Q: What does LDA give for cation-codoped polar orthorhombic HfO₂ containing Sc (6.25% of cation sites) and V (6.25% of cation sites) (stress-free, one quasi-random Hf28Sc2V2O64 cell, uniform polarization reversal with the polar and spacer layers swapping roles) (remark: the same calculation in r2SCAN+rVV10 missed its lab check; another path to the same state is lower; real films switch at far lower fields)?
A: The intrinsic coercive field from the maximum slope of the switching path, forward is 15.8 MV/cm and the backward-switching intrinsic Ec, from the steepest gradient of the energy–polarization path is 16.1 MV/cm.

Task: estimate the PBEsol result for ferroelectric HfO₂ (space group Pca2_1) doped with yttrium at 12.5% of the cation sites in clusters of neighboring atoms and compensated by vacancies at 3.12% of the oxygen sites (stress-free, Hf28Y4O62 cell, uniform polarization reversal with oxygen crossing the cation planes, through Pbcm) (remark: the same calculation in r2SCAN+rVV10 missed its lab check; real films switch at far lower fields).
Answer: intrinsic coercive field from the maximum slope of the switching path, forward 22.8 MV/cm and backward-switching intrinsic Ec, from the steepest gradient of the energy–polarization path 34.0 MV/cm

Q: What does PBEsol give for Ca and Ti co-doped wurtzite AlN (16.7% and 16.7% of cation sites, respectively) ((0001) film at -1% biaxial strain, one quasi-random Al32Ca8Ti8N48 cell, uniform polarization reversal through the layered hexagonal structure) (remark: the same calculation in r2SCAN+rVV10 missed its lab check; real films switch at far lower fields)?
A: The intrinsic coercive field from the maximum slope of the switching path, forward is 32.9 MV/cm and the backward-switching intrinsic Ec, from the steepest gradient of the energy–polarization path is 31.5 MV/cm.

Q: What does r²SCAN+rVV10 give for HfO₂:(Y,H) in the polar Pca2₁ phase, 3.12% cation-site Y and 1.56% anion-site H (stress-free, one quasi-random Hf31YO63H cell, uniform polarization reversal through the tetragonal structure) (remark: this method missed its lab check; real films switch at far lower fields)?
A: The intrinsic coercive field from the maximum slope of the switching path, forward is 17.8 MV/cm and the backward-switching intrinsic Ec, from the steepest gradient of the energy–polarization path is 17.4 MV/cm.

Task: estimate the PBEsol result for polar orthorhombic (Pca21) HfO2 with Sc on 6.25% of the cation sites and compensating vacancies on 1.56% of the O sites ((111) film at +2% biaxial strain, one quasi-random Hf30Sc2O63 cell, uniform polarization reversal with oxygen crossing the cation planes, through Pbcm) (remark: the same calculation in r2SCAN+rVV10 missed its lab check; real films switch at far lower fields).
Answer: intrinsic coercive field from the maximum slope of the switching path, forward 19.5 MV/cm and backward-switching intrinsic Ec, from the steepest gradient of the energy–polarization path 19.1 MV/cm

Task: estimate the r²SCAN+rVV10 result for polar orthorhombic (Pca21) Hf0.5Zr0.5O2 with Sc on 3.12% of the cation sites and P on 3.12% of the cation sites (stress-free, one quasi-random Hf15Zr15ScPO64 cell, uniform polarization reversal with oxygen crossing the cation planes, through Pbcm) (remark: this method missed its lab check; real films switch at far lower fields).
Answer: intrinsic coercive field from the maximum slope of the switching path, forward 35.2 MV/cm and backward-switching intrinsic Ec, from the steepest gradient of the energy–polarization path 35.6 MV/cm

Q: What does r2SCAN give for polar orthorhombic (Pca21) HfO2 with Eu on 12.5% of the cation sites and compensating vacancies on 3.12% of the O sites (stress-free, one quasi-random Hf28Eu4O62 cell, uniform polarization reversal with oxygen crossing the cation planes, through Pbcm) (remark: the same calculation in r2SCAN+rVV10 missed its lab check; real films switch at far lower fields)?
A: The intrinsic coercive field from the maximum slope of the switching path, forward is 22.2 MV/cm and the backward-switching intrinsic Ec, from the steepest gradient of the energy–polarization path is 31.4 MV/cm.

Q: What does r2SCAN give for polar orthorhombic (Pca21) HfO2 with Al on 3.12% of the cation sites and V on 3.12% of the cation sites (stress-free, one quasi-random Hf30AlVO64 cell, uniform polarization reversal through the tetragonal structure) (remark: the same calculation in r2SCAN+rVV10 missed its lab check; the tetragonal structure is distorted; real films switch at far lower fields)?
A: The intrinsic coercive field from the maximum slope of the switching path, forward is 11.4 MV/cm and the backward-switching intrinsic Ec, from the steepest gradient of the energy–polarization path is 12.3 MV/cm.

Q: What does PBEsol give for wurtzite ZnO with Cd on 25% of the cation sites ((0001) film at -3% biaxial strain, one quasi-random Zn36Cd12O48 cell, uniform polarization reversal through the layered hexagonal structure) (remark: the same calculation in r2SCAN+rVV10 missed its lab check; real films switch at far lower fields)?
A: The intrinsic coercive field from the maximum slope of the switching path, forward is 43.4 MV/cm and the backward-switching intrinsic Ec, from the steepest gradient of the energy–polarization path is 41.0 MV/cm.

Q: What does r2SCAN give for wurtzite ZnS with Mg on 41.7% of the cation sites (stress-free, one quasi-random Zn28Mg20S48 cell, uniform polarization reversal through the layered hexagonal structure) (remark: the same calculation in r2SCAN+rVV10 missed its lab check; real films switch at far lower fields)?
A: The intrinsic coercive field from the maximum slope of the switching path, forward is 29.8 MV/cm and the backward-switching intrinsic Ec, from the steepest gradient of the energy–polarization path is 29.8 MV/cm.

Q: What does PBEsol give for Zn and Hf co-doped wurtzite Al₀.₆₇Sc₀.₃₃N (8.33% and 8.33% of cation sites, respectively) (stress-free, one quasi-random Al24Sc16Hf4Zn4N48 cell, uniform polarization reversal through the layered hexagonal structure) (remark: the same calculation in r2SCAN+rVV10 missed its lab check; real films switch at far lower fields)?
A: The intrinsic coercive field from the maximum slope of the switching path, forward is 4.1 MV/cm and the backward-switching intrinsic Ec, from the steepest gradient of the energy–polarization path is 3.0 MV/cm.

Task: estimate the LDA result for Ca and Ti co-doped wurtzite Al₀.₆₇Sc₀.₃₃N (4.17% and 4.17% of cation sites, respectively) (stress-free, one quasi-random Al28Sc16Ti2Ca2N48 cell, uniform polarization reversal through the layered hexagonal structure) (remark: the same calculation in r2SCAN+rVV10 missed its lab check; probably an upper bound; real films switch at far lower fields).
Answer: intrinsic coercive field from the maximum slope of the switching path, forward 6.1 MV/cm and backward-switching intrinsic Ec, from the steepest gradient of the energy–polarization path 5.3 MV/cm

Task: estimate the LDA result for polar orthorhombic (Pca21) ZrO₂ with Sn on 6.25% of the cation sites ((111) film at 0% biaxial strain, one quasi-random Zr30Sn2O64 cell, uniform polarization reversal through the tetragonal structure) (remark: the same calculation in r2SCAN+rVV10 missed its lab check; real films switch at far lower fields).
Answer: intrinsic coercive field from the maximum slope of the switching path, forward 10.7 MV/cm and backward-switching intrinsic Ec, from the steepest gradient of the energy–polarization path 10.1 MV/cm

Q: What does r²SCAN+rVV10 give for Ga and Y co-doped wurtzite AlN (4.17% and 4.17% of cation sites, respectively) (stress-free, one quasi-random Al44Ga2Y2N48 cell, uniform polarization reversal through the layered hexagonal structure) (remark: this method missed its lab check; real films switch at far lower fields)?
A: The intrinsic coercive field from the maximum slope of the switching path, forward is 31.8 MV/cm and the backward-switching intrinsic Ec, from the steepest gradient of the energy–polarization path is 31.8 MV/cm.

Q: What does r²SCAN+rVV10 give for cation-codoped polar orthorhombic Hf₀.₅Zr₀.₅O₂ containing Zn (3.12% of cation sites) and W (3.12% of cation sites) (stress-free, one quasi-random Hf15Zr15ZnWO64 cell, uniform polarization reversal with oxygen crossing the cation planes, through Pbcm) (remark: this method missed its lab check; real films switch at far lower fields)?
A: The intrinsic coercive field from the maximum slope of the switching path, forward is 15.6 MV/cm and the backward-switching intrinsic Ec, from the steepest gradient of the energy–polarization path is 15.4 MV/cm.

Task: estimate the r²SCAN+rVV10 result for cation-codoped polar orthorhombic Hf₀.₅Zr₀.₅O₂ containing Sc (9.38% of cation sites) and V (9.38% of cation sites) (stress-free, one quasi-random Hf13Zr13Sc3V3O64 cell, uniform polarization reversal with oxygen crossing the cation planes, through Pbcm) (remark: this method missed its lab check; real films switch at far lower fields).
Answer: intrinsic coercive field from the maximum slope of the switching path, forward 13.3 MV/cm and backward-switching intrinsic Ec, from the steepest gradient of the energy–polarization path 9.9 MV/cm

Q: What does PBEsol give for polar orthorhombic Hf₀.₅Zr₀.₅O₂ (space group Pca2₁) ((101) film at -2% biaxial strain, one quasi-random Hf16Zr16O64 cell, uniform polarization reversal with oxygen crossing the cation planes, through Pbcm) (remark: the same calculation in r2SCAN+rVV10 missed its lab check; real films switch at far lower fields)?
A: The intrinsic coercive field from the maximum slope of the switching path, forward is 14.5 MV/cm and the backward-switching intrinsic Ec, from the steepest gradient of the energy–polarization path is 14.5 MV/cm.

Q: What does LDA give for cation-codoped polar orthorhombic HfO₂ containing Mg (6.25% of cation sites) and Ta (12.5% of cation sites) (stress-free, one quasi-random Hf26Ta4Mg2O64 cell, uniform polarization reversal through the tetragonal structure) (remark: the same calculation in r2SCAN+rVV10 missed its lab check; the tetragonal structure is distorted; real films switch at far lower fields)?
A: The intrinsic coercive field from the maximum slope of the switching path, forward is 14.7 MV/cm and the backward-switching intrinsic Ec, from the steepest gradient of the energy–polarization path is 16.2 MV/cm.

Q: What does r2SCAN give for cation-codoped polar orthorhombic ZrO₂ containing Mg (3.12% of cation sites) and W (3.12% of cation sites) (stress-free, one quasi-random Zr30MgWO64 cell, uniform polarization reversal with the polar and spacer layers swapping roles) (remark: the same calculation in r2SCAN+rVV10 missed its lab check; another path to the same state is lower; real films switch at far lower fields)?
A: The intrinsic coercive field from the maximum slope of the switching path, forward is 9.2 MV/cm and the backward-switching intrinsic Ec, from the steepest gradient of the energy–polarization path is 9.6 MV/cm.

Q: What does r²SCAN+rVV10 give for the polar orthorhombic Pca21 phase of Hf₀.₅Zr₀.₅O₂ with selenium on 1.56% of the anion sites (stress-free, one quasi-random Hf16Zr16O63Se cell, uniform polarization reversal with the polar and spacer layers swapping roles) (remark: this method missed its lab check; another path to the same state is lower; real films switch at far lower fields)?
A: The intrinsic coercive field from the maximum slope of the switching path, forward is 15.1 MV/cm and the backward-switching intrinsic Ec, from the steepest gradient of the energy–polarization path is 9.9 MV/cm.

Task: estimate the r²SCAN+rVV10 result for wurtzite AlN with B on 4.17% of the cation sites and Y on 4.17% of the cation sites (stress-free, one quasi-random Al44B2Y2N48 cell, uniform polarization reversal through the layered hexagonal structure) (remark: this method missed its lab check; real films switch at far lower fields).
Answer: intrinsic coercive field from the maximum slope of the switching path, forward 32.6 MV/cm and backward-switching intrinsic Ec, from the steepest gradient of the energy–polarization path 34.0 MV/cm

Task: estimate the r²SCAN+rVV10 result for polar orthorhombic ZrO₂ (space group 29) with cation-site Lu at 6.25% and compensating O vacancies on 1.56% of the O sublattice ((001) film at +2% biaxial strain, one quasi-random Zr30Lu2O63 cell, uniform polarization reversal with the polar and spacer layers swapping roles) (remark: this method missed its lab check; the path passes a structure below both polar states; real films switch at far lower fields).
Answer: intrinsic coercive field from the maximum slope of the switching path, forward 18.1 MV/cm and backward-switching intrinsic Ec, from the steepest gradient of the energy–polarization path 22.2 MV/cm

Q: What does PBEsol give for cation-codoped polar orthorhombic Hf₀.₅Zr₀.₅O₂ containing Sr (3.12% of cation sites) and W (3.12% of cation sites) (stress-free, one quasi-random Hf15Zr15SrWO64 cell, uniform polarization reversal with the polar and spacer layers swapping roles) (remark: the same calculation in r2SCAN+rVV10 missed its lab check; real films switch at far lower fields)?
A: The intrinsic coercive field from the maximum slope of the switching path, forward is 11.1 MV/cm and the backward-switching intrinsic Ec, from the steepest gradient of the energy–polarization path is 9.3 MV/cm.

Task: estimate the PBEsol result for polar orthorhombic (Pca21) HfO2 with La on 6.25% of the cation sites and compensating vacancies on 1.56% of the O sites ((001) film at 0% biaxial strain, one quasi-random Hf30La2O63 cell, uniform polarization reversal through the tetragonal structure) (remark: the same calculation in r2SCAN+rVV10 missed its lab check; the tetragonal structure is distorted; real films switch at far lower fields).
Answer: intrinsic coercive field from the maximum slope of the switching path, forward 14.4 MV/cm and backward-switching intrinsic Ec, from the steepest gradient of the energy–polarization path 11.1 MV/cm